r²SCAN+rVV10 predicts that α-PbO2-type TiO2 with 4 Ta for Ti and 1 Ti vacancy in 12 formula units (lowest arrangement found, stress-free) (remark: this method missed its lab check; the rutile cell can't hold a distortion that may lower it; these methods wrongly put other TiO2 phases below rutile; the α-PbO2-type cell's phonons weren't tested) has an energy with the rutile phase taken as zero of -27.6 meV per formula unit. HSE06 on r²SCAN+rVV10 geometries gives the 8-formula-unit cell of α-PbO₂-phase TiO₂ containing 2 In and 2 Sb in place of Ti atoms (lowest arrangement found, stress-free) (remark: the same calculation in r2SCAN+rVV10 missed its lab check; these methods wrongly put other TiO2 phases below rutile; the α-PbO2-type cell's phonons weren't tested) an energy with the rutile phase taken as zero of -45.2 meV per formula unit.